DFT results

Task: estimate the GGA-PBEsol result for a Cd-on-In substitution in AsHgInSe in #160 (1 in 7).
Answer: energy of substitution 0.82 eV

Task: estimate the r²SCAN result for the (110) surface plane of AsBaPt₃ in #63 (10.9 Å film).
Answer: average nearest-neighbour interatomic distance 2.553 Å, vertical distance between the film's topmost and bottommost nuclei 8.900 Å and minimum interatomic distance 2.364 Å